Calculated properties

Compound  System  Theory  Remark  Result
beta-ZrF4 (100)  reaction Zr* + 4 F* + 2 Ga(NMe2)3(g) → Zr vacancy + ZrF2(NMe2)2(g) + 2 GaF(NMe2)2(g) at a top Zr atom (originally bonded to 6 F), cell area 1.54 nm²  rev-vdW-DF2//r2SCAN+rVV10  r2SCAN+rVV10 missed its lab check on which materials etch  energy change of the overall reaction per etched atom 3.40 eV
CN overlayer on Cu(111)  A = 0.9 nm²  r2SCAN+rVV10//rev-vdW-DF2  -  average formation energy per adsorbate at a coverage of 1.1 nm⁻², relative to gas-phase CH4, NH3 and H2 2.87 eV; average formation energy per adsorbate at a coverage of 4.4 nm⁻², relative to gas-phase CH4, NH3 and H2 2.96 eV; average formation energy per adsorbate at a coverage of 5.5 nm⁻², relative to gas-phase CH4, NH3 and H2 2.96 eV; average formation energy per adsorbate at a coverage of 8.9 nm⁻², relative to gas-phase CH4, NH3 and H2 3.19 eV; average formation energy per adsorbate at a coverage of 10.0 nm⁻², relative to gas-phase CH4, NH3 and H2 3.37 eV